First-principles data

Li6TaBiO8 (space group Fmm2, No. 42) (under uniaxial strain of -1% in the [010] direction) was studied in M06-HF, where its theoretical energy gap equals 10.1 eV. Tl2VSCl5 (space group I4mm, No. 107) was studied in TASK (remark: doubtful: the result may owe much to the strain of another method's geometry), where its theoretical energy gap equals 1.2 eV. Within r2SCAN, TiNbMo3Al3 (space group Pmm2, No. 25) (under +3% shear between [100] and [001]) is found to have a theoretical energy gap of 0.0 eV. ordered K0.5Rb2.5AgBr2 (space group C2/m, No. 12) was studied in HSE06, where its theoretical energy gap equals 2.3 eV. CaMg (space group Pnma, No. 62) was studied in r2SCAN, where its theoretical energy gap equals 0.0 eV. B6PBi3Sb2 (space group P3m1, No. 156) (under uniaxial strain of +1.6% in the [1-100] direction) was studied in HSEsol, where its theoretical energy gap equals 0.3 eV. V4FeIr5 (space group P4/mmm, No. 123) was studied in PBEsol, where its theoretical energy gap equals 0.0 eV. Within HSEsol, nickel carbodiimide (space group Cmcm, No. 63) is found to have a theoretical energy gap of 3.0 eV.